Al₆PAs₅ [Pm], (001)-plane biaxial strain: -4.5%, cell clamped out of plane / PBE / calculated band-gap energy: 1.01 eV
TaZrGe₂ [Immm] / PET-MAD-S 1.6 (machine-learned potential) / average volume per atom: 17.9 Å^3/atom
MoW₂GeSi₅ [Cm] / rev-vdW-DF2 / near-Fermi-level density of states (DOS, window half-width ≈ 0.2 eV): 0.097 states/eV per atom
ordered ZnSe₀.₈Te₀.₂ [I4̄m2], +4.5% [110]/[001] shear strain / AM05 / electron band mass: 0.09 m_e
HfAl₂SrO₆ [Imm2], at 3 GPa / PBE / average volume per atom: 10.4 Å^3/atom
GaInPAs [P3m1], (112̄0)-plane biaxial strain: +1%, cell clamped out of plane / PBEsol / elastic strain energy: 2.278 meV per atom / mean biaxial stress (tension positive): 1.579 GPa
Nb₂Ta₂AsP₃ [Pmm2] / r2SCAN / distance from Ta to its farthest first-shell neighbor: 2.610 Å
C [Fd3̄m], +4.5% uniaxial deformation along [001] / GW (G0W0 from PBE) / calculated band-gap energy: 4.84 eV; vs expt.: unstrained C (diamond, Fd-3m): band gap = 5.45 eV (298 K)